Calculated properties

ReRh2 (space group Cmcm), -1% biaxial strain in the (010) plane / r2SCAN / longest distance from Re to its first shell of neighbours 2.733 Å / strain normal to the (010) plane 0.703 %